At the HISS level, a N atom occupying an O lattice site (N_O) in baddeleyite-type HfO2 (4-fold Hf-coordinated O site, mean distance 2.20 Å, total magnetic moment 1 μB for q = 0 and 0 μB for q = -1, metastable configuration for q = 0) (remark: one charge is never the lowest (negative U); such values missed their lab check) shows an emission width at 0 K (electron capture at charge 0) of 0.56 eV.